Computed values

At the PBE+D3(BJ) level, TiSn2S4Se2 (space group P-3m1) (-0.8% biaxial strain in the (0001) plane) shows a total energy per atom referenced to zero strain of 1.394 meV per atom and a mean in-plane stress (negative in compression) of -1.210 GPa.